Calculations on K3TeO3F3 (space group R3) with r2SCAN with spin–orbit coupling yield a valence spin splitting of 5 meV and a conduction spin splitting of 0.00 meV.
Calculations on TiS2 (space group R-3m) with r2SCAN with spin–orbit coupling yield a valence spin splitting of 0.00 meV, a valence spin splitting coefficient α of 0.00 eV Å, a conduction spin splitting of 0.00 meV and a conduction spin splitting coefficient α of 0.00 eV Å.
With r2SCAN with spin–orbit coupling, we obtain for RhLuSr3O6 (space group R-3c) a valence spin splitting of 0.00 meV, a valence spin splitting coefficient α of 0.00 eV Å, a conduction spin splitting of 0.00 meV and a conduction spin splitting coefficient α of 0.00 eV Å.
With r2SCAN with spin–orbit coupling, we obtain for TlCdO(PO4) (space group C2/c) a valence spin splitting of 0.00 meV, a valence spin splitting coefficient α of 0.00 eV Å, a conduction spin splitting of 0.00 meV and a conduction spin splitting coefficient α of 0.00 eV Å.
With r2SCAN with spin–orbit coupling, we obtain for Rb2Cd3O4 (space group C2/c) a valence spin splitting of 0.00 meV, a valence spin splitting coefficient α of 0.00 eV Å, a conduction spin splitting of 0.00 meV and a conduction spin splitting coefficient α of 0.00 eV Å.
Calculations on TlSbBr4 (space group C2/c) with r2SCAN with spin–orbit coupling yield a valence spin splitting of 0.00 meV, a valence spin splitting coefficient α of 0.00 eV Å, a conduction spin splitting of 0.00 meV and a conduction spin splitting coefficient α of 0.00 eV Å.
Calculations on Tl5PS4F2 (space group Amm2) with r2SCAN with spin–orbit coupling yield a valence spin splitting of 0.00 meV, a conduction spin splitting of 0.00 meV and a conduction spin splitting coefficient α of 0.09 eV Å.
With r2SCAN with spin–orbit coupling, we obtain for CdCaCs2Cl6 (space group Fm-3m) a valence spin splitting of 0.00 meV, a valence spin splitting coefficient α of 0.00 eV Å, a conduction spin splitting of 0.00 meV and a conduction spin splitting coefficient α of 0.00 eV Å.
With r2SCAN with spin–orbit coupling, we obtain for NaGeSe2 (space group P2/m) a valence spin splitting of 0.00 meV, a valence spin splitting coefficient α of 0.00 eV Å, a conduction spin splitting of 0.00 meV and a conduction spin splitting coefficient α of 0.00 eV Å.
Calculations on Cs4HSeBr (space group I4mm) with r2SCAN with spin–orbit coupling yield a valence spin splitting of 0.00 meV and a conduction spin splitting of 0.00 meV.
With r2SCAN with spin–orbit coupling, we obtain for CuBiNa2F8 (space group P-1) a valence spin splitting of 0.00 meV, a valence spin splitting coefficient α of 0.00 eV Å, a conduction spin splitting of 0.00 meV and a conduction spin splitting coefficient α of 0.00 eV Å.
With r2SCAN with spin–orbit coupling, we obtain for Tl2PtAs2S6 (space group P-3) a valence spin splitting of 0.00 meV, a valence spin splitting coefficient α of 0.00 eV Å, a conduction spin splitting of 0.00 meV and a conduction spin splitting coefficient α of 0.00 eV Å.
Calculations on Cu3TeS3Cl (space group R3m) with r2SCAN with spin–orbit coupling yield a valence spin splitting of 6 meV, a valence spin splitting coefficient α of 0.12 eV Å and a conduction spin splitting of 0.00 meV.
Calculations on Sr6Sb2AsP (space group P21/c) with r2SCAN with spin–orbit coupling yield a valence spin splitting of 0.00 meV, a valence spin splitting coefficient α of 0.00 eV Å, a conduction spin splitting of 0.00 meV and a conduction spin splitting coefficient α of 0.00 eV Å.
With r2SCAN with spin–orbit coupling, we obtain for Ac2O4 (space group C2/m) a valence spin splitting of 0.00 meV, a valence spin splitting coefficient α of 0.00 eV Å, a conduction spin splitting of 0.00 meV and a conduction spin splitting coefficient α of 0.00 eV Å.
With r2SCAN with spin–orbit coupling, we obtain for GaIn5Cl8 (space group F-43m) a valence spin splitting of 10 meV and a conduction spin splitting of 0.00 meV.
With r2SCAN with spin–orbit coupling, we obtain for Li5Na3Br8 (space group R-3m) a valence spin splitting of 0.00 meV, a valence spin splitting coefficient α of 0.00 eV Å, a conduction spin splitting of 0.00 meV and a conduction spin splitting coefficient α of 0.00 eV Å.
With r2SCAN with spin–orbit coupling, we obtain for AsIO5 (space group Cc) a valence spin splitting of 5 meV, a valence spin splitting coefficient α of 0.18 eV Å, a conduction spin splitting of 12 meV and a conduction spin splitting coefficient α of 0.19 eV Å.
With r2SCAN with spin–orbit coupling, we obtain for Ca3Ba2Sb4 (space group P21/c) a valence spin splitting of 0.00 meV, a valence spin splitting coefficient α of 0.00 eV Å, a conduction spin splitting of 0.00 meV and a conduction spin splitting coefficient α of 0.00 eV Å.
Calculations on CuAcCl4 (space group I41/a) with r2SCAN with spin–orbit coupling yield a valence spin splitting of 0.00 meV, a valence spin splitting coefficient α of 0.00 eV Å, a conduction spin splitting of 0.00 meV and a conduction spin splitting coefficient α of 0.00 eV Å.
With r2SCAN with spin–orbit coupling, we obtain for InLaO3 (space group Imma) a valence spin splitting of 0.00 meV, a valence spin splitting coefficient α of 0.00 eV Å, a conduction spin splitting of 0.00 meV and a conduction spin splitting coefficient α of 0.00 eV Å.
With r2SCAN with spin–orbit coupling, we obtain for Al2HgSrBr8 (space group R-3) a valence spin splitting of 0.00 meV, a valence spin splitting coefficient α of 0.00 eV Å, a conduction spin splitting of 0.00 meV and a conduction spin splitting coefficient α of 0.00 eV Å.
Calculations on H3B3O6 (space group Pnma) with r2SCAN with spin–orbit coupling yield a valence spin splitting of 0.00 meV, a valence spin splitting coefficient α of 0.00 eV Å, a conduction spin splitting of 0.00 meV and a conduction spin splitting coefficient α of 0.00 eV Å.
Calculations on Cd2BiLuO6 (space group R-3) with r2SCAN with spin–orbit coupling yield a valence spin splitting of 0.00 meV, a valence spin splitting coefficient α of 0.00 eV Å, a conduction spin splitting of 0.00 meV and a conduction spin splitting coefficient α of 0.00 eV Å.
Calculations on PbBa4S5 (space group I4) with r2SCAN with spin–orbit coupling yield a valence spin splitting of 1 meV and a conduction spin splitting of 0.00 meV.
Calculations on BaLiRb2Br5 (space group Cmc21) with r2SCAN with spin–orbit coupling yield a valence spin splitting of 0.00 meV, a valence spin splitting coefficient α of 0.10 eV Å and a conduction spin splitting of 0.00 meV.
Calculations on GaTlTe2 (space group I4/mcm) with r2SCAN with spin–orbit coupling yield a valence spin splitting of 0.00 meV, a valence spin splitting coefficient α of 0.00 eV Å, a conduction spin splitting of 0.00 meV and a conduction spin splitting coefficient α of 0.00 eV Å.
Calculations on PbN2H6Br2 (space group C2/m) with r2SCAN with spin–orbit coupling yield a valence spin splitting of 0.00 meV, a valence spin splitting coefficient α of 0.00 eV Å, a conduction spin splitting of 0.00 meV and a conduction spin splitting coefficient α of 0.00 eV Å.
Calculations on PaO2I (space group Cmcm) with r2SCAN with spin–orbit coupling yield a valence spin splitting of 0.00 meV, a valence spin splitting coefficient α of 0.00 eV Å, a conduction spin splitting of 0.00 meV and a conduction spin splitting coefficient α of 0.00 eV Å.
With r2SCAN with spin–orbit coupling, we obtain for K2ZrP2O8 (space group P-3) a valence spin splitting of 0.00 meV, a valence spin splitting coefficient α of 0.00 eV Å, a conduction spin splitting of 0.00 meV and a conduction spin splitting coefficient α of 0.00 eV Å.
With r2SCAN with spin–orbit coupling, we obtain for Tl4S3 (space group P21/c) a valence spin splitting of 0.00 meV, a valence spin splitting coefficient α of 0.00 eV Å, a conduction spin splitting of 0.00 meV and a conduction spin splitting coefficient α of 0.00 eV Å.
Calculations on C36H16N4O2 (space group P-1) with r2SCAN with spin–orbit coupling yield a valence spin splitting of 0.00 meV, a valence spin splitting coefficient α of 0.00 eV Å, a conduction spin splitting of 0.00 meV and a conduction spin splitting coefficient α of 0.00 eV Å.